Calculated properties

DFT-r2SCAN gives Zr5BN4 (space group I4/m) (remark: −1.55 eV on another face) a ΔE_OH* (r2SCAN) of -1.331 eV.
DFT-r2SCAN predicts that CaTcO$_{3}$(121) (space group Pnma) has a ΔE_OH* (r2SCAN) of -1.04 eV, a ΔE_OOH* (r2SCAN) of 2.41 eV and a r²SCAN relative adsorption energy ΔΔE_ads(OH − OOH) of -3.446 eV.
DFT-r2SCAN predicts that Ba$_{2}$Pt$_{2}$In(11$\bar{1}$) (space group C2/c) (slab: large) has a ΔE_OH* (r2SCAN) of -2.08 eV, a ΔE_OOH* (r2SCAN) of 0.88 eV and a r²SCAN relative adsorption energy ΔΔE_ads(OH − OOH) of -2.964 eV.
DFT-r2SCAN gives the (110) surface of Ti2CrRh (space group P4/mmm) a ΔE_OH* (r2SCAN) of -2.48 eV, a chlorine adsorption energy calculated with the r²SCAN functional of -2.71 eV and a r²SCAN adsorption energy difference ΔE_Cl − ΔE_OH of -0.223 eV.
DFT-r2SCAN predicts that Cu$_{3}$PdO$_{6}$(100) (space group P2/m) (slab: large) has a ΔE_OH* (r2SCAN) of 0.74 eV, a ΔE_OOH* (r2SCAN) of 3.81 eV and a r²SCAN relative adsorption energy ΔΔE_ads(OH − OOH) of -3.072 eV.
DFT-r2SCAN gives orthorhombic GdTiO$_{3}$(100) a ΔE_OH* (r2SCAN) of -2.55 eV.
DFT-r2SCAN gives the (010) surface of ScMg3Au2 (space group Pmc21) a ΔE_OH* (r2SCAN) of -1.96 eV, a chlorine adsorption energy calculated with the r²SCAN functional of -2.34 eV and a r²SCAN adsorption energy difference ΔE_Cl − ΔE_OH of -0.381 eV.
DFT-r2SCAN predicts that SmTiPt$_{6}$(112) (space group P4/mmm) (slab: large) has a ΔE_OH* (r2SCAN) of -0.76 eV, a ΔE_OOH* (r2SCAN) of 2.63 eV and a r²SCAN relative adsorption energy ΔΔE_ads(OH − OOH) of -3.39 eV.
DFT-r2SCAN predicts that Ni$_{3}$Zn$_{4}$(0001) (space group P6$_{3}$/m) has a ΔE_OH* (r2SCAN) of -0.45 eV, a chlorine adsorption energy calculated with the r²SCAN functional of -1.62 eV and a r²SCAN adsorption energy difference ΔE_Cl − ΔE_OH of -1.174 eV.
DFT-r2SCAN gives Hf$_{2}$NbTe$_{2}$(001) (space group I4/mmm) a ΔE_OH* (r2SCAN) of 0.70 eV, a ΔE_OOH* (r2SCAN) of 4.11 eV and a r²SCAN relative adsorption energy ΔΔE_ads(OH − OOH) of -3.402 eV.
DFT-r2SCAN predicts that RbAu$_{2}$Bi$_{4}$(100) (space group P4$_{2}$/mnm) has a ΔE_OH* (r2SCAN) of -0.06 eV, a ΔE_OOH* (r2SCAN) of 3.29 eV and a r²SCAN relative adsorption energy ΔΔE_ads(OH − OOH) of -3.354 eV.